Simulation summary

## clean (0001) surface of ruthenium, reaction Ru(tmm)(CO)3 → C7H5O3Ru* + H* (by C-H scission; Ru(tmm)(CO)3 = tricarbonyl(trimethylenemethane)ruthenium) at a full inhibitor layer of butyl(dimethylamino)dimethylsilane (bound by SiMe2(nBu)(NMe2) → SiC8H20N* + ½ H2; 1.9 per nm²), 1.57 nm² cell
r2SCAN+rVV10 results
remark: the inhibitors move aside, over an unknown barrier
transition-state Bader charge of the reacting Ru atom: 0.10 e
transition-state Bader charge of the reacting C atom: -0.29 e
transition-state Bader charge of the reacting H atom: -0.05 e